Task: estimate the r2SCAN+rVV10 result for BeAlAsTe (R3m).
Answer: density 4.37 g/cm³, formation energy with respect to competing phases 18 meV/atom and crystal binding energy relative to isolated atoms 3.82 eV per atom

Q: What does r2SCAN give for BaV3NS4 (Cm)?
A: The density is 4.15 g/cm³, the formation energy with respect to competing phases is 204 meV/atom, the crystal binding energy relative to isolated atoms is 4.98 eV per atom and the total DOS at the Fermi energy is 0.13 per eV per atom.

Q: What does r2SCAN give for Zn₃HfO₅ (zinc hafnium oxide) (Pca2₁)?
A: The density is 7.02 g/cm³, the formation energy with respect to competing phases is 41 meV/atom and the crystal binding energy relative to isolated atoms is 5.09 eV per atom.

Q: What does r2SCAN give for PrZn₃MnN₄ (praseodymium zinc manganese nitride) (C2/m)?
A: The density is 6.66 g/cm³, the formation energy with respect to competing phases is 28 meV/atom and the total DOS at the Fermi energy is 0.08 per eV per atom.

Task: estimate the r2SCAN+rVV10 result for CoC4 (Pmmm).
Answer: density 4.48 g/cm³, formation energy with respect to competing phases 563 meV/atom, crystal binding energy relative to isolated atoms 6.60 eV per atom and total DOS at the Fermi energy 0.05 per eV per atom

Q: What does r2SCAN give for W2Si (I4/mcm)?
A: The density is 15.20 g/cm³, the crystal binding energy relative to isolated atoms is 7.00 eV per atom and the total DOS at the Fermi energy is 0.537 per eV per atom.

Task: estimate the r2SCAN result for Mo9Si (P4/m) (no spin).
Answer: density 9.69 g/cm³, crystal binding energy relative to isolated atoms 5.56 eV per atom and total DOS at the Fermi energy 0.651 per eV per atom

Task: estimate the r2SCAN result for Y₃MoN₅ (yttrium molybdenum nitride) (Pbcn).
Answer: density 5.25 g/cm³, formation energy with respect to competing phases 8 meV/atom and crystal binding energy relative to isolated atoms 6.14 eV per atom

Q: What does PBEsol give for Nb8Mn12Be3Zn (P2/m)?
A: The density is 8.28 g/cm³, the formation energy with respect to competing phases is 18 meV/atom and the total DOS at the Fermi energy is 1.12 per eV per atom.

Task: estimate the r2SCAN+rVV10 result for HfRu₂Se₆ (hafnium ruthenium selenide) (Pnnm).
Answer: density 7.80 g/cm³, formation energy with respect to competing phases 224 meV/atom, crystal binding energy relative to isolated atoms 4.69 eV per atom and total DOS at the Fermi energy 0.40 per eV per atom

Task: estimate the r2SCAN+U result for vanadium trioxide (Ibca).
Answer: density 4.78 g/cm³ and formation energy with respect to competing phases -45 meV/atom
Experiment gives V2O3 (corundum, R-3c) a density of 4.87 g/cm³ (given as specific gravity).

Q: What does r2SCAN give for Ni₂Al₃ intermetallic (I4/mmm)?
A: The density is 5.30 g/cm³, the formation energy with respect to competing phases is 114 meV/atom, the crystal binding energy relative to isolated atoms is 4.54 eV per atom and the total DOS at the Fermi energy is 0.24 per eV per atom.
Experiment gives Ni2Al3 (P-3m1) a density of 4.9 g/cm³.